Calculations on NiCo₂Si₆ (C2/c) with GFN1-xTB (tight binding) yield a ΔE vs. Immm order of 0.281 meV/atom.
Calculations on ZrTa2C3 (C2/m) with SCAN (remark: doubtful: it includes the strain energy of another functional's geometry) yield a ΔE vs. Immm order of -11.86 meV/atom.
Calculations on Hf₃SiO₈ (Cmmm) (ordered, space group Pmmm) with HSE06 (remark: doubtful: it includes the strain energy of another functional's geometry) yield a ΔE vs. Immm order of -6.202 meV/atom.
With r2SCAN, we obtain for TiHf₂N₃ (C2/c) (remark: doubtful: it includes the strain energy of another functional's geometry) a ΔE vs. Immm order of -0.337 meV/atom.
With r2SCAN+rVV10, we obtain for NbTa₂C₃ (C2/m) (ordered, space group C2/m) (remark: doubtful: it includes the strain energy of another functional's geometry) a ΔE vs. Immm order of -0.181 meV/atom.
With WC, we obtain for ordered Sn₀.₇₅Ge₀.₂₅O₂ (Pmm2) (remark: doubtful: it includes the strain energy of another functional's geometry) a ΔE vs. Immm order of 7.353 meV/atom.
With r2SCAN, we obtain for V₃TiO₈ (Pmm2) (remark: doubtful: it includes the strain energy of another functional's geometry) a ΔE vs. Immm order of -7.468 meV/atom.
Calculations on SiGe3O8 (Cmmm) with RPBE yield a ΔE vs. Immm order of -2.303 meV/atom.
With rigid-ion Morse (force field), we obtain for ZnMg₂O₃ (C2/c) a ΔE vs. Immm order of -0.175 meV/atom.
With WC, we obtain for Na₃F₂Cl (C2/m) (remark: doubtful: it includes the strain energy of another functional's geometry) a ΔE vs. Immm order of -7.409 meV/atom.
Calculations on InY₂N₃ (C2/c) with PBE yield a ΔE vs. Immm order of 1.919 meV/atom.
Calculations on AlSc₂N₃ (C2/m) with HSE06 (remark: doubtful: it includes the strain energy of another functional's geometry) yield a ΔE vs. Immm order of -8.731 meV/atom.
With rigid-ion Morse (force field), we obtain for ordered Sn₀.₂₅Si₀.₇₅O₂ (Pmmm) a ΔE vs. Immm order of 9.167 meV/atom.
With PBE0, we obtain for ordered Ge₀.₂₅Si₀.₇₅O₂ (Pmmm) (remark: doubtful: it includes the strain energy of another functional's geometry) a ΔE vs. Immm order of 7.803 meV/atom.
With SevenNet-0 (machine-learned potential), we obtain for TiSnSi2O8 (Imm2) a ΔE vs. Immm order of 13.26 meV/atom.
Calculations on Sc₂YN₃ (C2/c) with PBE (remark: doubtful: it includes the strain energy of another functional's geometry) yield a ΔE vs. Immm order of -0.176 meV/atom.